Computed values

ωB97X-D3(BJ) gives the vapor-phase conversion of MoBr₄ into MoHBr₄I via HI oxidative addition (remark: a species has a lower, rearranged form) a partial charge on the product's molybdenum atom (Hirshfeld scheme) of 0.48 e.